Computed values

orthorhombic TaRuFeZn (Imm2, orthorhombic) | r2SCAN meta-GGA | average DOS within approximately ±0.4 eV of the Fermi level 0.786 states/eV per atom | spin polarization around the Fermi energy -71.29 % | highest spin magnetic moment among all atomic sites 1.548 Bohr magnetons
tetragonal ScTaAu₈ (P4/m, tetragonal) | LAK | average DOS within approximately ±0.4 eV of the Fermi level 0.372 states/eV per atom
monoclinic HfRh (P2₁/m, monoclinic) | r2SCAN meta-GGA | average DOS within approximately ±0.4 eV of the Fermi level 0.586 states/eV per atom | max. Γ phonon freq. (computed cell) 196.6 1/cm
orthorhombic Ti₆Mn₃Al₂Tl (Cmmm, orthorhombic) | r2SCAN meta-GGA | average DOS within approximately ±0.4 eV of the Fermi level 0.488 states/eV per atom
monoclinic TaNb₂W₃ (P2/m, monoclinic) | TM | average DOS within approximately ±0.4 eV of the Fermi level 0.780 states/eV per atom
orthorhombic Y₂O (Fddd, orthorhombic) | HSE12 | average DOS within approximately ±0.4 eV of the Fermi level 0.370 states/eV per atom
hexagonal aluminum diboride (P6/mmm, hexagonal) | BEEF-vdW | average DOS within approximately ±0.4 eV of the Fermi level 0.125 states/eV per atom
rhombohedral Mo₃PdSe₈ (R3̄, rhombohedral) | GGA-PBEsol | average DOS within approximately ±0.4 eV of the Fermi level 0.601 states/eV per atom | spin polarization around the Fermi energy -13.06 % | highest spin magnetic moment among all atomic sites 1.012 Bohr magnetons
orthorhombic V₂TiReS₈ (Pmm2, orthorhombic) | PBEsol+SOC | average DOS within approximately ±0.4 eV of the Fermi level 0.310 states/eV per atom | highest spin magnetic moment among all atomic sites 0.763 Bohr magnetons | maximum absolute local orbital moment 0.002 Bohr magnetons
tetragonal lanthanum aluminum germanide (I4₁md, tetragonal) | BEEF-vdW | average DOS within approximately ±0.4 eV of the Fermi level 0.372 states/eV per atom
orthorhombic Hf₂MoIn (Cmmm, orthorhombic) | GGA-PBEsol | average DOS within approximately ±0.4 eV of the Fermi level 0.576 states/eV per atom
Gd2Co2Si3Ge3 (C2) | v2-sregTM | average DOS within approximately ±0.4 eV of the Fermi level 0.339 states/eV per atom | spin polarization around the Fermi energy -6.03 % | highest spin magnetic moment among all atomic sites 6.783 Bohr magnetons
monoclinic SnWPt₂S₄Se₄ (C2/m, monoclinic) | r2SCAN+rVV10 | average DOS within approximately ±0.4 eV of the Fermi level 0.277 states/eV per atom | max. Γ phonon freq. (computed cell) 354.9 1/cm
monoclinic Nb₄V₃WAl₄ (P2/m, monoclinic) | r2SCAN meta-GGA | average DOS within approximately ±0.4 eV of the Fermi level 0.756 states/eV per atom | max. Γ phonon freq. (computed cell) 517.2 1/cm | ΔH_mix relative to NbVAl (Imma) and NbWAl (Imma) -9.059 meV per atom
rhombohedral Bi₂Sn₃Sb₆ (R3m, rhombohedral) | DFT-LDA | average DOS within approximately ±0.4 eV of the Fermi level 0.398 states/eV per atom
monoclinic Ca₄YScSe₆ (C2/m, monoclinic) | r2SCAN meta-GGA | average DOS within approximately ±0.4 eV of the Fermi level 0.380 states/eV per atom | max. Γ phonon freq. (computed cell) 230.2 1/cm | ΔH_mix relative to Ca₂ScSe₃ (Immm) and Ca₂YSe₃ (Immm) 0.529 meV per atom
tetragonal PtCoNi₂Ge₂ (P4mm, tetragonal) | r2SCAN meta-GGA | average DOS within approximately ±0.4 eV of the Fermi level 0.789 states/eV per atom | max. Γ phonon freq. (computed cell) 339.4 1/cm | ΔH_mix relative to PtNi₃Ge₂ (P4mm) and PtCo₃Ge₂ (P4mm) 32.94 meV per atom
monoclinic Ti₄MoWAl₆ (C2/m, monoclinic) | N12 | average DOS within approximately ±0.4 eV of the Fermi level 0.626 states/eV per atom | shear modulus (VRH average) 57.94 GPa | modulus of elasticity (Hill average) 151.8 GPa | ΔH_mix relative to Ti₂MoAl₃ (Cmmm) and Ti₂WAl₃ (Cmmm) 0.324 meV per atom | Hill-averaged Poisson ratio 0.310 | longitudinal wave velocity of the polycrystalline aggregate 6.098 km s⁻¹
trigonal B₅AlAs₂Sb₄ (P3m1, trigonal) | HSE06 hybrid DFT | average DOS within approximately ±0.4 eV of the Fermi level 0.109 states/eV per atom
hexagonal BaSr₃Ga₄Si₄ (P6̄m2, hexagonal) | r2SCAN meta-GGA | average DOS within approximately ±0.4 eV of the Fermi level 0.357 states/eV per atom | max. Γ phonon freq. (computed cell) 364.4 1/cm | ΔH_mix relative to SrGaSi (P6̄m2) and BaGaSi (P6̄m2) 7.958 meV per atom
La4Al3PtGe4 (C2) | BEEF-vdW | average DOS within approximately ±0.4 eV of the Fermi level 0.486 states/eV per atom | ΔH_mix relative to LaAlGe (I41md) and LaPtGe (I41md) 3.614 meV per atom
orthorhombic BaSrAg₂Ge₆ (Amm2, orthorhombic) | optB88-vdW | average DOS within approximately ±0.4 eV of the Fermi level 0.343 states/eV per atom | ΔH_mix relative to SrAgGe₃ (I4mm) and BaAgGe₃ (I4mm) 2.149 meV per atom
orthorhombic W₃S₈O (Cmmm, orthorhombic), at 8 GPa | HSE06 hybrid DFT | average DOS within approximately ±0.4 eV of the Fermi level 0.348 states/eV per atom
monoclinic SnSi₄Ge₂C₃ (Cm, monoclinic) | GGA-PBEsol | average DOS within approximately ±0.4 eV of the Fermi level 0.135 states/eV per atom | max. Γ phonon freq. (computed cell) 758.1 1/cm | ΔH_mix relative to SnSi₄Ge₅ (Imm2) and SnSi₄C₅ (Imm2) 276.0 meV per atom